Computed values

| Compound | Symmetry | Functional | Mean free path at which the normalized cumulative κph reaches 0.5 at 600 K in r²SCAN+U BTE calculations [nm] | Four-phonon contribution to the total scattering rate of heat-carrying phonons at 600 K (BTE, r2SCAN+U) [%] |
|---|---|---|---|---|
| BaCr₂(P₂O₇)₂ | P1̄, No. 2 | r2SCAN+U | 7.4 | 13.9 |